First-principles data

## monoclinic GaAl4P4As (space group #8)
DFT (PBE) results
a: 13.02 Å
unit-cell edge length b: 3.928 Å
lattice constant c: 9.613 Å

## NiSi2, (111) film, about 9 Å thick
DFT (PBEsol) results
a: 3.812 Å
⟨dNN⟩: 2.306 Å
out-of-plane distance between the outermost atoms: 7.538 Å

## trigonal WMoN2 (space group #156), O on the N site (site 2 of 4), 1/16 substitution
DFT (PBE) results
a: 2.859 Å
lattice constant c: 11.58 Å
average nearest-neighbor distance at the 6-coordinate dopant site: 2.263 Å
lattice volume change on a per-atom basis: 0.599 %

## indium antimonide
DFT (PBEsol) results
a: 6.498 Å
D_calc: 5.727 g/cm³
⟨dNN⟩: 2.814 Å
mean interatomic distance between antimony and its 4 nearest neighbouring atoms: 2.814 Å
observed: a = 6.479 Å (cubic), density 5.775 g/cm³ (298 K)

## trigonal Mo2Se3Te (space group #156), S on the Se site (site 2 of 3), 1/12 substitution
PBE+D3(BJ) results
a: 3.322 Å
lattice constant c: 12.93 Å
average nearest-neighbor distance at the 3-coordinate dopant site: 2.416 Å
lattice volume change on a per-atom basis: -0.771 %

## orthorhombic TaW (space group #65)
DFT (r2SCAN) results
a: 3.222 Å
unit-cell edge length b: 4.633 Å
lattice constant c: 4.515 Å

## trigonal In2Ga3AlN6 (space group #156), Ti on the Al site, 1/4 substitution
DFT (PBE) results
a: 3.333 Å
lattice constant c: 16.34 Å
average nearest-neighbor distance at the 4-coordinate dopant site: 1.990 Å
lattice volume change on a per-atom basis: 1.095 %

## ThCr2Si2-type BaZn2P2, Ga on the Zn site, 25% Ga substitution
DFT (r2SCAN) results
a: 4.089 Å
lattice constant c: 12.93 Å
average nearest-neighbor distance at the 4-coordinate dopant site: 2.456 Å
lattice volume change on a per-atom basis: 1.647 %